Calculated properties

Ga vacancy with added 2 H near the interface of amorphous SiO2 on amorphous InGaZnO4 (model 2), z = 2.4 Å into amorphous InGaZnO<sub>4</sub>, with z = 0 at interface 1
functional: HSE06
remark: one site in one model; this method missed its lab check
isotropic 17O hyperfine splitting constant of the atom bearing the most spin density, in the 0 charge state: -35.4 MHz